First-principles data

r²SCAN run on Sb6Al2N7P (Cm) (remark: doubtful: it includes the strain energy of another functional's geometry) finished: ΔHf = 0.16 eV/atom
GGA-PBE run on Zr3GeO8 (#71) finished: ΔHf = -2.91 eV/atom